We ran DFT (PBE) on a neutral Cu vacancy (site 1 of 2) in famatinite Cu3SbS4 [I-42m] (32-atom cell) and found that its mean density of states in a window of roughly ±0.4 eV centred on E_F is 0.343 states/eV per atom.

When fluorite-type PtAl2 is calculated with DFT (LDA) (remark: doubtful), the mean density of states in a window of roughly ±0.4 eV centred on E_F is 0.346 states/eV per atom.

When substitutional S on the C site (SC) in Re2C [P6_3/mmc, No. 194] (1 in every 8 substituted) is calculated with DFT (r2SCAN), the mean density of states in a window of roughly ±0.4 eV centred on E_F is 0.262 states/eV per atom.

We ran LAK on SnWO4 [I4_1md, No. 109] and found that its mean density of states in a window of roughly ±0.4 eV centred on E_F is 0.504 states/eV per atom.